{"formula": "Ce-alloyed polar Pca2₁ ZrO2 with Ce on 12.5% of cation sites", "case": "(111) film, in-plane biaxial strain 0%, a single quasi-random Zr28Ce4O64 configuration, best (lowest) unconstrained path found for reversing P in 32 f.u.", "xc": "HSE06 on r²SCAN+rVV10 geometries", "remark": "not checked against measurements", "ferroelectric switching barrier [meV per formula unit]": 22.3}
{"formula": "HfO2:(Sc,V) in the polar Pca2₁ phase, on 6.25% and 6.25% of cation sites respectively", "case": "stress-free, single Hf28Sc2V2O64 special quasirandom structure, collective polarization reversal through the Pbcm intermediate with oxygen crossing the cation planes", "xc": "HSE06 on r²SCAN+rVV10 geometries", "remark": "not checked against measurements", "ferroelectric switching barrier [meV per formula unit]": 168.7}
{"formula": "polar orthorhombic HfO2 (space group 29) with cation-site Sc at 6.25% and compensating O vacancies on 1.56% of the O sublattice", "case": "(001) film, in-plane biaxial strain -2%, a single quasi-random Hf30Sc2O63 configuration, best (lowest) unconstrained path found for reversing P in 32 f.u.", "xc": "r²SCAN+rVV10", "remark": "not checked against measurements; the path passes a structure below both polar states", "ferroelectric switching barrier [meV per formula unit]": 29.7}
{"formula": "polar orthorhombic (Pca21) ZrO2 with Zn on 3.12% of the cation sites and compensating vacancies on 1.56% of the O sites", "case": "(001) film at +2% biaxial strain, one quasi-random Zr31ZnO63 cell, uniform polarization reversal with oxygen crossing the cation planes, through Pbcm", "xc": "LDA", "remark": "not checked against measurements", "ferroelectric switching barrier [meV per formula unit]": 123.7, "energy of the polarization-reversed state with respect to the starting state, for a fixed dopant arrangement [meV per formula unit]": 0.0, "switched charge density along c divided by two (Ps) [μC/cm2]": 67.4}